[MACE-MPA-0 (machine-learned potential)] Ta₄AuSiC₂ [P6̄m2]: formation energy = -0.51 eV/atom
[PBEsol] W2B [I4/mcm], Ni substituting for W, 1 in 16: substitution energy = 0.53 eV
[MS0] Ca2Au3Al4Si2 [Cmmm], (110) surface, 8.1 Å film: calculated band gap = 0.00 eV
[PBEsol] VW₂CN₂ [P6̄m2], neutral vanadium monovacancy, 24-atom cell, chemical potentials of the pure elements: formation energy = 2.96 eV
[PBEsol] TaMo₃CN(100) slab [Imm2], film 8.5 angstroms in thickness: work function = 4.15 eV
[r2SCAN] HfTaS₂Se₂ [Cm], As incorporated on the Se sublattice (next to 3 Ta), 1 in every 12 substituted: density of states within about 0.4 eV of the Fermi level = 0.306 states/eV per atom
[HSE06+D3(BJ)] ZrSSe [P3m1], Cl substituting for Se (site 5 of 5), 1 in 15: calculated gap between filled and empty levels = 0.000 eV
[PBEsol] NbCrNi₁₄ [P4/mmm], Mn incorporated on the Ni sublattice (site 1 of 5), 1 in every 28 substituted: lattice constant a = 4.984 Å, lattice constant c = 6.998 Å, mean distance from the doped site to its 12 nearest neighbours = 2.500 Å, change in volume per atom = 0.622 %
[r²SCAN+D4] SrCaZnAs₂ [Cmc2₁]: hole mass (harmonic mean over directions) = 0.282 m_e
[r2SCAN] LiRuO₃ [C2/m], neutral O monovacancy (site 1 of 2), 30 atoms/cell: mean outward shift of the defect site's first shell of neighbours = 0.159 Å, largest shift of a host atom = 0.224 Å
[PET-MAD-S 1.6 (machine-learned potential)] Pb₃SSeTe(010) slab [P2₁/m], film 8.7 angstroms in thickness: surface energy = 0.26 J/m2
[r2SCAN] MgHfBi(100) slab [P4/nmm], film 8.7 angstroms in thickness: work function = 3.98 eV
[PBEsol] B11 TiAu [P4/nmm], Cu substituting for Ti, 1 in 16: density of states within about 0.4 eV of the Fermi level = 0.706 states/eV per atom
[LDA] GeTe, neutral Ge-on-Te antisite in a sheet, 36-atom cell: calculated widest gap near the Fermi level = 0.359 eV, calculated gap between filled and empty levels = 0.016 eV
[r2SCAN] BaCa₂Zn₂Ga₂(112̄0) slab [R3̄m], film 9.1 angstroms in thickness: density of states within about 0.2 eV of the Fermi level = 0.423 states/eV per atom
[AM05] Zr₃Pd₄ [R3̄], Ni incorporated on the Pd sublattice (site 2 of 3), 1 in every 16 substituted (remark: doubtful: it includes the strain energy of another functional's geometry): substitution energy = 0.86 eV
[HISS] Cd4MnS4Se [I-4], (100) surface, 13.8 Å film: electron affinity = 4.43 eV
[r2SCAN] TiMo₂Si₂C₅ [P3m1], neutral C monovacancy (site 1 of 5), 40-atom cell, chemical potentials of the pure elements: formation energy = 1.01 eV
[PET-OMat-S (machine-learned potential)] Ca4MgAg [P4/mmm], Au substituting for Ag, 1 in 4: substitution energy = -1.04 eV
[N12] MgAu2AgAl2 [P-3m1], (10-10) surface, 15.5 Å film (remark: doubtful: it includes the strain energy of another functional's geometry): surface energy = 1.34 J/m2
[PET-MAD-S 1.6 (machine-learned potential)] ordered Mg₀.₄Zn₀.₆Se [I4̄m2] (remark: without LO-TO splitting): highest zone-center phonon = 346 cm-1
[HSE06] A-type yttrium(III) oxide [P3̄m1]: calculated widest gap near the Fermi level = 5.759 eV, calculated gap between filled and empty levels = 5.759 eV [observed: Y2O3 (cubic, Ia-3): band gap = 5.6 eV]
[HSEsol] Ni₂Rh₂Pd [Immm] (remark: doubtful: the cells may be in different spin or electronic states, so their differences needn't come from the stated change): energy of mixing from Rh4Pd and Ni4Pd in the Immm structure = -36.70 meV/atom
[PBEsol] SrAu6Si [R-3m]: bulk modulus = 104 GPa
[TM] Hf2S [P63/mmc], I substituting for S, 1 in 8: density of states within about 0.4 eV of the Fermi level = 0.510 states/eV per atom
[r2SCAN] SrV₃O₈(110) slab [C2/m], film 14.0 angstroms in thickness: magnetic moment = 0.08 μB/atom
[LDA] C54 titanium digermanide [Fddd] (remark: doubtful: it includes the strain energy of another functional's geometry): formation energy = -0.53 eV/atom
[r²SCAN+rVV10] InGa3N2As2 [R3m], C substituting for N (next to 3 Ga and 1 In), 1 in 8 (remark: doubtful): substitution energy = 0.92 eV
[v2-sregTM] Ta₆NbMo [Cmmm]: density of states within about 0.4 eV of the Fermi level = 1.247 states/eV per atom
[PBEsol] ScNi₂Au [P4/mmm], neutral Au on the Ni site, 32 atoms/cell: density of states within about 0.4 eV of the Fermi level = 0.450 states/eV per atom
[DD-RSH-CAM] ScHfTaO₆ [P4₂nm], neutral Ta monovacancy, 36 atoms/cell: calculated gap between filled and empty levels = 2.934 eV, net spin moment of the cell = 5 μB, largest spin moment on one atom = 1.315 μB
[HSE06+BSE] YAl₃N₄ [Pm3̄m]: refractive index at 589 nm with excitons = 2.571